{"formula": "indium gallium oxide (amorphous, 1 In per 2 Ga)", "case": "O atom (bonded to 1 In and 3 Ga; to 3 Ga without the defect; 3.74 Å from the defect) at an O vacancy (charge 0; the missing O was bonded to 1 In and 2 Ga; nearest metals Ga at 1.4 Å, Ga at 2.0 Å, In at 2.1 Å, Ga at 3.4 Å and Ga at 3.4 Å)", "xc": "r2SCAN", "remark": "not checked against measurements; a learned potential made the glass; with the core hole its sign may differ", "initial-state O 1s binding-energy shift (relative to its element's mean in the defect-free film) [eV]": 0.01, "initial-state O 1s binding-energy shift (relative to the same atom without the defect) [eV]": 0.06}
{"formula": "the gas-phase reaction [SrCl2]2 → 2 SrCl2", "xc": "ωB97M(2)//PBE0-D3(BJ)", "remark": "not checked against measurements", "dissociation enthalpy at 298 K [kJ/mol]": 240.7}
{"formula": "Hg substituting for Al at the Σ5 (210)[001] symmetric tilt grain boundary in fcc Al", "case": "one Hg atom per 0.18 nm² of boundary, pulled along its normal at 0 K with the lateral lattice held, 32-site bicrystal 4.0 Å across at its narrowest with boundaries 15 Å apart, strain counted from the clean bicrystal's length", "xc": "r2SCAN", "distance between the Al-Al neighbours that the load stretches most (at 0% strain) [Å]": 2.62, "radius of the largest void, to the nearest nucleus (at 0% strain) [Å]": 2.4}
{"formula": "gaseous ReOCl3", "case": "name: trichlorooxorhenium", "xc": "ωB97M-V//ωB97X-D3(BJ)", "change in the cation's energy on relaxing from the neutral's geometry [eV]": -0.36, "change in the anion's energy on relaxing from the neutral's geometry [eV]": -0.38}
{"formula": "In-Ga-Zn oxide (amorphous, 10:1:1 metal atomic ratio)", "case": "In atom (bonded to 5 O; 3.60 Å from the defect) at interstitial H (charge -1; as H on metal; nearest metals In at 1.9 Å, In at 2.3 Å, In at 2.9 Å, Ga at 3.1 Å and Ga at 3.4 Å)", "xc": "HSE06 on r²SCAN geometries", "remark": "such values missed their lab check, which had only other elements; a learned potential made the glass; usually not the lowest form at this charge", "quadrupole coupling C_Q of ¹¹⁵In [MHz]": 257}
{"formula": "bare Ru(0001)", "case": "C atom (bonded to 3 C and Ru; one of 2 alike) of intact adsorbed tricarbonyl(2,3-dimethylbutadiene)ruthenium, coverage 0.99 per nm²", "xc": "PBEsol ΔSCF on r²SCAN+rVV10 geometries", "remark": "not checked against measurements; at best metastable, as a reacted form is lower; a charge-transfer final state, so the main line may lie higher", "core-level C 1s binding-energy shift (relative to C bonded to 3 C and Ru in gaseous Ru(dmbd)(CO)3, after adding the adsorbate-free surface's work function) [eV]": -1.05}
{"formula": "indium zinc oxide (amorphous, 1 In per 1 Zn)", "case": "hydroxyl's H at interstitial H (charge -1; with two electrons trapped on metals)", "xc": "HSE06 on r²SCAN geometries", "remark": "such values missed their lab check, which had only other elements; a learned potential made the glass; most sites may ionize in a larger cell; some sites aren't minima in HSE06; most sites include a lasting rearrangement of the glass; most sites are probably less stable than at charge +1", "size of the quadrupole coupling C_Q of ²H (mean over 16 sites) [MHz]": 0.228, "size of the quadrupole coupling C_Q of ²H (lowest of 16 sites) [MHz]": 0.130, "size of the quadrupole coupling C_Q of ²H (highest of 16 sites) [MHz]": 0.294, "scatter (1σ) of the size of the quadrupole coupling C_Q of ²H (over 16 sites) [MHz]": 0.059, "size of the quadrupole coupling C_Q of ²H (mean over the 6 sites where its O is bonded to 2 In and 1 Zn) [MHz]": 0.220, "size of the quadrupole coupling C_Q of ²H (mean over the 5 sites where its O is bonded to 3 In) [MHz]": 0.255}
{"formula": "a-MgSiO3", "case": "reaction Mg-O + H2O → Mg-OH + H-O of one molecule with one Mg-O bond, at the bond with the lowest transition state found", "xc": "r²SCAN+rVV10", "remark": "barely checked against measurements; a learned potential made the glass; probably about 0.2 eV too low, to judge by coupled cluster on molecules; the search is unsure in glasses with a metal; the molecule may have easier ways to react; the attacked bond doesn't fully break; includes the molecule's move from another atom, where it may react more easily", "activation barrier (from the molecule's lowest state beside the bond) [eV]": 0.58}